Simulation summary

Crystal; Space group; Method; 450 nm reflectance [%]; 550 nm reflectance [%]; 633 nm reflectance [%]; 650 nm reflectance [%]
Ga2Ca3; C2/c, no. 15; r²SCAN; 54; 58; 61; 62